Computed values

## GaMe3 adsorbed on amorphous HfO2 with 6.7 OH per nm², coverage 0.84 per nm², intact
RPBE-D3//r2SCAN+rVV10 results
remark: not checked against measurements; one small patch, and a learned potential made the glass
energy of adsorption, negative when adsorption is favorable: -0.88 eV

## wurtzite ZnO in which Na replaces 4.17% of the cations and 2.08% of the O sites are left vacant for charge compensation, stress-free, one quasi-random Zn46Na2O47 cell
r2SCAN+rVV10 results
remark: this method missed its lab check
electronic dielectric constant in the basal plane: 4.36
high-frequency dielectric constant parallel to the c axis: 4.39

## isolated Li⁰–Pd⁰ atom pair, lowest electronic state found, relative to the separate atoms
scalar-relativistic r2SCAN results
remark: not checked against measurements
interaction potential at an internuclear distance of 0.8 Å: 61.93 eV
interaction potential at an internuclear distance of 0.9 Å: 37.56 eV
interaction potential at an internuclear distance of 1 Å: 22.63 eV
interaction potential at an internuclear distance of 1.1 Å: 13.54 eV
interaction potential at an internuclear distance of 1.2 Å: 7.987 eV
interaction potential at an internuclear distance of 1.3 Å: 4.548 eV

## bare W(110) slab, Cl atom (bonded to 3 W of the surface) of the adsorbed product of the step SiH2Cl2 → SiH2Cl* + Cl*, coverage 0.88 per nm²
r2SCAN ΔSCF on r2SCAN+rVV10 geometries results
remark: its lab check passed, but had no case like this; the product may have lower forms
Cl 2p3/2 binding energy (referenced to the Fermi level, calibrated to one measured line): 199.63 eV

## polar orthorhombic (Pca21) HfO2 with Bi on 6.25% of the cation sites and compensating vacancies on 1.56% of the O sites, stress-free, one quasi-random Hf30Bi2O63 cell, uniform polarization reversal with the polar and spacer layers swapping roles
r²SCAN results
remark: not checked against measurements
barrier height for polarization switching: 61.1 meV per formula unit
energy of the polarization-reversed state with respect to the starting state, for a fixed dopant arrangement: 26.1 meV per formula unit
spontaneous polarization P$_{s}$ (half the switched charge along c): 46.4 μC cm⁻²

## gas-phase dissociative electron attachment e⁻ + In(CH2SiMe3)Cl2 → In(CH2SiMe3)Cl + Cl⁻
B2GP-PLYP-D3(BJ)//ωB97X-D3(BJ) results
remark: not checked against measurements
E$_{th}$ (thermochemical, 0 K): 0.35 eV

## 2-atom Ru cluster on bare C54-TiSi2(001), lowest form found, including any reaction with the surface
GGA-PBEsol results
remark: the same calculation in r2SCAN+rVV10 missed its lab check; may include a change of the surface itself; it reacts with the surface, and a lower structure may well be missing; the thin slab distorts; the surface is metastable, as it has a lower form
energy gain per atom on clustering of isolated adatoms (positive if clustering is favourable): -0.36 eV
E$_{form}$ per atom (vs. bulk metal): -0.11 eV
E$_{b}$/n relative to isolated gas-phase atoms (positive = bound): 7.87 eV

## Ba$_{5}$Al$_{5}$Pb (P-6m2), r2SCAN structure
LAK results
ballistic conductance per unit area across the (0001) plane: 0.117 ×10¹⁵ S/m²
ballistic conductance per unit area across the (10-10) plane: 0.148 ×10¹⁵ S/m²
ballistic conductance per unit area across the (11-20) plane: 0.156 ×10¹⁵ S/m²
ballistic conductance per unit area across the (10-11) plane: 0.158 ×10¹⁵ S/m²

## gaseous Ir(hfac)(C2H4)2, name: bis(ethylene)(hexafluoroacetylacetonato)iridium
B2GP-PLYP-D3(BJ)//ωB97X-D3(BJ) results
remark: not checked against measurements
VIE: 8.12 eV
adiabatic ionization energy: 7.94 eV
E(neutral) − E(anion) with both at the neutral equilibrium geometry: 1.29 eV
adiabatic electron affinity E$_{ea}$: 1.76 eV
VDE of the anion: 2.02 eV

## copper dialuminide (I4/mcm), V_Cu–S complex, S next to 5 Al and 1 Cu, one Al atom moved from its own site to a site of Cu, including the vacancy's formation, S taken from H2S with release of H2, removed Cu referred to the pure element
r2SCAN+rVV10 on rescaled r2SCAN geometries results
remark: not checked against measurements
heat of solution without zero-point correction: 1.08 eV
ΔE$_{sol}$ (with r2SCAN ZPE correction): 0.99 eV

## the aqueous cleavage of the Si-O bond of SiF3-OB(OH)3⁻ (a cluster model of borosilicate glass) by F⁻, 3 further explicit waters, etchant at 1 mol/L, associative path
ωB97M-V/SMD//B3LYP-D4 results
remark: this method missed its lab check; continuum solvation is poor at so high a charge
G(INT3, adduct) − G(separated reactants) at 25 °C: -3.7 kJ/mol
ΔG(TS4) vs. separated reactants (Si–O cleavage, 25 °C): 23.3 kJ/mol
Gibbs energy ΔG of the post-reactive complex relative to the reactants at infinite separation (25 °C): -2.2 kJ/mol

## antipolar Pbca-HfO$_{2}$ with 3.12% of the host cations replaced by magnesium and 1.56% of the oxygen sites left vacant to compensate, clamped to the polar phase's (001) plane at -2% biaxial strain, in its own lowest orientation, one quasi-random Hf31MgO63 cell
LDA results
remark: not checked against measurements
smallest pseudocubic lattice constant: 4.876 Å
length of the middle pseudocubic axis: 5.070 Å
length of the longest pseudocubic cell edge: 5.180 Å

## nickel monosilicide (Pnma), MnP-type structure, axes b < a < c, in shear on (001) along [010], other stresses relaxed
GGA-PBEsol results
remark: not well converged with the k-mesh, so an early peak may not be real
τ$_{true}$(γ = 12.2%): 7.47 GPa
τ$_{true}$(γ = 14%): 7.35 GPa

## rhodium silicide (Pnma), 0.2 at.% excess Si
PBEsol + transition-state theory with r2SCAN vibrations results
remark: the same calculation in r2SCAN missed its lab check on diffusion in compounds; a lower path may exist
Arrhenius activation energy of the c-axis mass-transport diffusion coefficient of Rh (not the tracer coefficient) at 300 °C: 3.08 eV
log10 D_Rh (cm²/s) at 100 °C, ∥ c, net transport, not tracer: -46.7
log10 D_Rh (cm²/s) at 300 °C, ∥ c, net transport, not tracer: -32.2
log10 D_Rh (cm²/s) at 400 °C, ∥ c, net transport, not tracer: -28.2

## fluorinated β-Ga$_{2}$O$_{3}$ (010) surface with an F coverage of 11.6 nm⁻², reaction Ga* + 3 F* + HNMe2(g) → Ga vacancy + GaF2(NMe2)(g) + HF(g) at a top Ga atom (originally bonded to 3 F and 2 O), 1.37 nm² cell
RPBE//r2SCAN+rVV10 results
remark: r2SCAN+rVV10 missed its lab check on which materials etch; the surface is metastable, as it has a lower form
total reaction energy per atom removed: 2.53 eV

## MgF$_{2}$ in its bulk form (P42/mnm), etch reaction MgF2(s) + 2 HCOOH(g) → Mg(HCOO)2(g) + 2 HF(g)
HSE06-D3(BJ)//r2SCAN+rVV10 results
remark: only r2SCAN+rVV10 has a lab check's verdict
total reaction energy per atom removed: 3.34 eV

## reaction Al(N(CH3)2)3F* → Al(N(CH3)2)2F* + N(CH3)2* on Al-terminated γ-TiAl(110)
RPBE//rev-vdW-DF2 results
activation energy (E$_{a}$) relative to the adsorbed reactant state: 0.50 eV

## wurtzite zinc oxide (P6$_{3}$mc), Co substituting for Zn, charge +1, spin 2, about Cs symmetry, nucleus: O with 4 Zn at 1.95 to 1.98 Å, 4.96 Å from the atom with the most spin, mean of 6 alike
PBEsol on HSE06 geometries results
remark: not a gapped ground state in this method
a$_{iso}$(¹⁷O): -0.50 MHz
¹⁷O anisotropic HFCC A$_{aniso}$ (A∥ = A$_{iso}$ + 2A_aniso): -0.34 MHz
C$_{Q}$(¹⁷O): -0.36 MHz
spin density integrated over the atom's Voronoi cell: 0.006 electrons

## amorphous mixed oxide of indium, gallium and zinc in the atomic proportions 3:1:1, O atom (bonded to 3 In; 3.39 Å from the defect) at an O vacancy (charge +2; the missing O was bonded to 3 In; nearest metals In at 2.1 Å, In at 2.2 Å, In at 2.3 Å, In at 3.2 Å and In at 3.3 Å)
r²SCAN results
remark: not checked against measurements; a learned potential made the glass; without the cell's charged background, about 0.2 eV higher per unit of positive charge; with the core hole its sign may differ
initial-state oxygen 1s core-electron binding energy minus its mean value in the film without defects: -0.05 eV
initial-state contribution to the O 1s binding energy shift, referenced to the same atom with no defect present: 0.23 eV

## YPt$_{2}$B (P6$_{2}$22), r2SCAN structure
LAK + Boltzmann transport with a constant mean free path results
remark: not checked against measurements
three-axis average of the transverse orbital MR at a field-mean free path product of 100 T nm: 2.4 %
three-axis average of the transverse orbital MR at a field-mean free path product of 1000 T nm: 87 %
three-axis-averaged longitudinal orbital magnetoresistance at Bλ = 100 T·nm: 0.67 %
three-axis-averaged longitudinal orbital magnetoresistance at Bλ = 1000 T·nm: 13 %

## tetragonal Nb$_{4}$N$_{3}$, r2SCAN structure
r2SCAN with spin–orbit coupling + Boltzmann transport with a constant relaxation time results
remark: the same calculation in r2SCAN missed its lab check on Hall coefficients for a constant mean free path; a component's sign depends on the scattering that is assumed
ordinary Hall coefficient R$_{0}$ at 295 K in a weak field parallel to a (negative for electron-like carriers): 0.404 ×10⁻¹⁰ m³/C
ordinary weak-field Hall coefficient at 295 K with the field along the c axis (negative for electron-like carriers): -0.666 ×10⁻¹⁰ m³/C
directional mean of the ordinary Hall coefficient for ω$_{cτ}$ ≪ 1 at 295 K (R$_{H}$ < 0 for electrons): 0.048 ×10⁻¹⁰ m³/C

## EtCp adsorbed on Ir(211)
rev-vdW-DF2 results
Bader net charge Q$_{ads}$: -0.12 e
Δφ on adsorption at 1.09 nm² per adsorbate: -0.92 eV
highest harmonic vibrational frequency of the adsorbate: 3094 1/cm

## interstitial O in amorphous In-Ga-Zn oxide (In:Ga:Zn = 4:1:1), at a site where it rests at charge 0 as a peroxide ion, with O bonded to Zn at 2.01 Å, In at 2.21 Å, In at 2.65 Å, and O bonded to In at 2.20 Å, In at 2.26 Å
HSE results
remark: a learned potential made the glass; not checked against measurements, and a related check on crystals missed; the RPA puts such levels lower in energy; one site in one model; includes a lasting rearrangement of the glass
transition level ε(0/2−) measured down from the CBM: 0.29 eV

## the reaction CH2OH* → CH2* + OH* on Mo/N-terminated β-Mo2N(001)
optB88-vdW//rev-vdW-DF2 results
remark: the same calculation in rev-vdW-DF2 missed its lab check; the program warned about an electronic state
activation energy (E$_{a}$) relative to the adsorbed reactant state: 0.43 eV

## Ru(0001) (clean surface), reaction [C11H19O2]* + Ru(EtCp)2 → EtCp* + [C11H19O2]Ru(EtCp)* (Ru(EtCp)2 = bis(ethylcyclopentadienyl)ruthenium) at a full inhibitor layer of 2,2,6,6-tetramethyl-3,5-heptanedione (enol) (bound by Hthd → C11H19O2* + ½ H2; 1.9 per nm²), 1.57 nm² cell, gas at 10 Pa
transition-state theory on rev-vdW-DF2//r2SCAN+rVV10 results
remark: not checked against measurements; from a constrained structure, not a true saddle; with estimated vibrations
decadic logarithm of the rate coefficient in s⁻¹ for reaction out of the adsorbed state at 250 °C: -48.4

## cubic Sc2O3 (Ia-3), Al on Sc's site, charge 0, on the Sc site with 6 O at 2.12 Å, atom: O with 1 Al at 1.97 Å and 3 Sc at 2.10 to 2.16 Å, 2.0 Å from the defect
r²SCAN results
net Bader charge on O in the ground state: -1.46 e
change in O Bader charge relative to the perfect crystal: -0.08 e

## gas-phase reaction AlEt3(NH3) → AlEt3 + NH3
ωB97M-V//PBE0-D3(BJ) in PySCF results
remark: this method missed its lab check
bond dissociation enthalpy at 298 K: 99.0 kJ/mol

## (10-14)-oriented NiCl$_{2}$ surface, top Ni atom (originally bonded to 5 Cl) carrying 1 NMe2 (the surface has 1 Cl fewer), 1.44 nm² cell
r2SCAN+rVV10 results
net Bader charge on the Ni atom: 1.10 e
Q$_{Bader}$(ligands, total): -0.39 e
outward displacement Δz of the nickel atom: 0.18 Å
minimum bond length of the Ni atom to the surface: 2.35 Å
number of remaining Ni–surface bonds: 4

## vacancy-compensated Y-doped Pca2₁ ZrO$_{2}$, Y on 6.25% of cation sites and vacancies on 1.56% of O sites, clamped to the polar phase's (001) plane at +2% biaxial strain, in its own lowest orientation, one quasi-random Zr30Y2O63 cell
GGA-PBEsol results
remark: not checked against measurements
smallest pseudocubic lattice constant: 5.005 Å
length of the middle pseudocubic axis: 5.167 Å
length of the longest pseudocubic cell edge: 5.371 Å

## gas-phase dissociative ionization e⁻ + V(O)Me2 → V(O)Me⁺ + CH3 + 2 e⁻
r2SCAN-D4//ωB97X-D3(BJ) results
remark: not checked against measurements
E$_{th}$ (thermochemical, 0 K): 10.23 eV

## gas-phase reaction Al(Me-amd)(C2H5)2 → Al(C2H5)2 + Me-amd, Me-amd: N,N'-dimethylacetamidinate
optB88-vdW//PBE0-D3(BJ) results
remark: not checked against measurements
heat of reaction, ΔH, at 298 K: 473.9 kJ/mol

## first transition state in the aqueous cleavage of the Si-C bond of Si(OH)F2-CH3 (a cluster model of a low-k organosilicate) by acid hydrolysis with H3O⁺, 3 further explicit waters, etchant at 1 mol/L, associative path; at this point: Si-O forms and H transfer
B3LYP-D4/C-PCM results
Si–C distance to the leaving group: 1.848 Å
absolute value of the imaginary frequency: 411 1/cm
length of the partially formed Si-O bond: 2.028 Å
entering group–reaction centre–leaving group angle: 87 deg